Computed values

1. O22 Ti13(110) (Cmce): DFT (r2SCAN) surface energy γ 1.17 J m⁻²
2. Mn7 Ti5(10-11) (P-3m1): DFT (r2SCAN) surface energy γ 2.14 J m⁻²
3. Bi1 Pb1 Sb1 Zn1(02-21) (R3m): r2SCAN+rVV10 surface energy γ 0.51 J m⁻²
4. TaZn2Ga (P4/mmm), (110) surface: DFT (r2SCAN) surface energy γ 1.87 J m⁻²
5. N3 Sc2 Ta1(102) (Pnma): r2SCAN+rVV10 surface energy γ 2.06 J m⁻²
6. Li1 P1 Sr1(10-11) (P6₃/mmc): r2SCAN+rVV10 surface energy γ 0.86 J m⁻²
7. ZrCoGa5 (P4/mmm), (113) surface, no spin: r2SCAN+rVV10 surface energy γ 1.41 J m⁻²
8. Ge4 P15 Sb1 Si4 Zn8(01-1) (P1): DFT (r2SCAN) (remark: may be polar) surface energy γ 1.02 J m⁻²
9. As1 Ba1 Pb1 Pd2(112) (P4/nmm): DFT (r2SCAN) surface energy γ 0.56 J m⁻²
10. Cd1 Cu2 O4 Si1(101) (I-4): DFT (r2SCAN) (remark: perhaps lowered by a distortion) surface energy γ 0.24 J m⁻²
11. HfTa3Ga2 (Fmm2), (010) surface: DFT (r2SCAN) surface energy γ 2.92 J m⁻²
12. V32N3 (P2/m), (20-3) surface: DFT (r2SCAN) surface energy γ 2.69 J m⁻²
13. Pr1 Pt2 Zn4(701) (P4₂/mnm): DFT (r2SCAN) surface energy γ 1.29 J m⁻²
14. Hg1 O24 Pb23(011) (Amm2): r2SCAN+rVV10 surface energy γ 0.39 J m⁻²
15. Mg4NiRh (I422), (321) surface, no spin: r2SCAN+rVV10 surface energy γ 1.39 J m⁻²
16. Ge1 Nb3(120) (P4₂/n): r2SCAN+rVV10 surface energy γ 2.49 J m⁻²
17. Sr8GaAl11O24Se2 (P-4), (211) surface: DFT (r2SCAN) surface energy γ 1.31 J m⁻²
18. pyrochlore Cd₂Nb₂O₇(111): DFT (r2SCAN) surface energy γ 1.23 J m⁻²
19. Ga1 Hf1 Ni2(111) (Fm-3m), spin-restricted: r2SCAN+rVV10 surface energy γ 2.39 J m⁻²
20. Ca1 F4 Mg1(100) (P2₁/c): DFT (r2SCAN) surface energy γ 0.59 J m⁻²
21. Bi1 Se2(11-23) (R-3m): r2SCAN+D4 (remark: perhaps lowered by a distortion) surface energy γ 0.11 J m⁻²
22. Bi1 In1 Sn2(010) (Pmmn): r2SCAN+rVV10 surface energy γ 0.57 J m⁻²
23. Ga3AsTeSe2 (Cm), (001) surface: r2SCAN+rVV10 surface energy γ 0.59 J m⁻²
24. Mn5 Ti4 V3(311) (Amm2): DFT (r2SCAN) surface energy γ 2.31 J m⁻²
25. La2O2(O2) (C2/m), (201) surface: r2SCAN+rVV10 surface energy γ 1.00 J m⁻²
26. Y4UPd15 (P4/mmm), (113) surface: DFT (r2SCAN) surface energy γ 1.63 J m⁻²
27. As1 Hg1 P1(0001) (R3m): r2SCAN+rVV10 surface energy γ 0.22 J m⁻²
28. Bi2MoO6 (Cmce), (131) surface: DFT (r2SCAN) (remark: perhaps lowered by a distortion) surface energy γ 0.52 J m⁻²
29. Ag1 Cu1 Ge1 Hg1 Te4(114) (I-4): DFT (r2SCAN) surface energy γ 0.34 J m⁻²
30. Co7 Dy3 Mn2(02-21) (R-3m): DFT (r2SCAN) surface energy γ 1.83 J m⁻²
31. Ti4TaIr3 (Im-3m), (111) surface: DFT (r2SCAN) surface energy γ 2.65 J m⁻²
32. hcp Sc(20-23) (P6₃/mmc): DFT (r2SCAN) surface energy γ 1.30 J m⁻²